Simulation summary

At the r²SCAN level, the (111) surface of Mg2RhPt (Fm-3m) (ending in half a plane of Rh over Mg) shows a displacement of surface rhodium atoms away from the middle of the slab of -0.31 angstrom.
According to r2SCAN with HSE06 band edges, interstitial H in CaTe3O8 (C2/c) (remark: further charges may be stable) has an E(+/-) - E_VBM of 2.65 eV and an E_CBM - E(+/-) of 1.05 eV.
According to RPA+ on HSE06's orbitals, Hf diffusing interstitially in GaAs (singly positive, unpaired electrons: 3) (remark: The search reached its limit of time before it had tried every likely hop, so a lower path is likelier than usual; If the spin changes on the way, to 1 unpaired electrons, the barrier in r2SCAN could be as low as 0.88 eV) has a migration energy for three-dimensional diffusion of 1.82 eV.
According to r²SCAN, the Rb2UO2Cl4·2H2O(001) surface (P-1, triclinic) (top layer H (out of ClH), then OH, Cl (out of ClH) and Rb) has a displacement of surface hydrogen atoms away from the middle of the slab of -1.00 angstrom.